Simulation summary

With CHGNet 0.3.0 (machine-learned potential), we obtain for InGaPSb in Pmm2 (on the lattice of InGaAsSb) (remark: without LO-TO splitting) a highest phonon wavenumber at q = 0 (without LO–TO splitting) of 208 cm^-1. With DFT (LDA), we obtain for Br$_2$F$_4$Rb$_2$Se in I4/mmm, no. 139 (remark: doubtful) an effective mass of electrons of 0.42 mₑ.